Calculated properties

(2×1)-reconstructed Si(100) surface with each dimer atom capped by a single H, band of the C-C stretch of CH3 bonded to C (mixed with the C-C stretch of CH bonded to two C; the higher in wavenumber of 2 such; 2 modes per cell) at the reacting site after the step Si-H* + Ir(acac)3 → Si-Ir(acac)2* + Hacac, 1.2 nm² per periodic cell
functional: rev-vdW-DF2
remark: not checked against measurements; the product may have lower forms
infrared intensity (per cell, field normal to the surface): 3.9 km/mol